Computed values

Q: What does hybrid DFT (HSE06) give for TlInSiF6 (Fm-3m)?
A: The calculated band gap is 4.79 eV.

Task: estimate the r2SCAN+DMFT at 600 K with J = 0.1 eV result for KBaNbMoO6 (I4122) (j: 0.1, double counting: following, bands: r2scan, kelvin: 600).
Answer: magnetic-ion contribution to the states at the poorer edge of the DMFT gap (0 if there is no gap or a wide band sets it) 0.00 %

Task: estimate the r2SCAN+U result for CoInO3 (No. 161) (non-spin-polarized).
Answer: calculated smallest direct gap 1.89 eV

Q: What does PBEsol+DMFT at 600 K with a fixed double counting, paramagnetic give for Mg6CoRu3 (No. 155) (double counting: fixed, bands: pbesol, kelvin: 600)?
A: The DMFT gap in the paramagnetic phase is 0.0 eV, the mass enhancement m*/m from DFT+DMFT is 1.40, the Sommerfeld coefficient γ per formula unit from DMFT is 32.9 mJ/(mol K²), the maximum single-axis long-lived local moment of the paramagnetic phase from DMFT is 0.50 μ_B and the largest equal-time local moment ⟨m_z²⟩^(1/2) from dynamical mean-field theory (DMFT) is 1.49 μ_B.